Compound, System, Theory, Remark, Ionization energy [eV]
gamma-CuCl, "(110) surface plane, 9.6 Å thick film", LDA, "doubtful: the cells may differ in a second way, such as a distortion that only some of them made, so their differences needn't come from the stated change", 5.55